Calculated properties

Q: What does r²SCAN+rVV10 give for one cobalt adatom on a 1×1 commensurate palladium overlayer two atomic layers thick on Ru(0001) (remark: not checked against measurements; the added element's arrangement is assumed)?
A: The lowest hopping diffusion barrier is 0.118 eV.

Q: What does RPBE give for a single Ga adatom on Pt(100) (remark: the same calculation in r2SCAN+rVV10 missed its lab check on barriers)?
A: The lowest hopping diffusion barrier is 0.810 eV and the E_exch, barrier for swapping with a top-layer atom is 0.476 eV.

Q: What does DFT-PBEsol give for a single W adatom on Mo(110) with 0.25 ML Mn substituted into the top layer (remark: not checked against measurements; the added element's arrangement is assumed)?
A: The lowest hopping diffusion barrier is 1.316 eV and the E_exch, barrier for swapping with a top-layer atom is 1.356 eV.

Task: estimate the RPBE result for Cr/Al(111) (single adatom) (remark: the same calculation in r2SCAN+rVV10 missed its lab check on barriers).
Answer: lowest hopping diffusion barrier 0.016 eV